First-principles data

monoclinic Al₆Co (001) surface (#12), 6.3 Å slab
functional: DFT (PBE)
mean NN distance: 2.634 angstrom
height difference between the highest and lowest nuclei in the film: 5.730 angstrom
shortest interatomic distance: 2.604 angstrom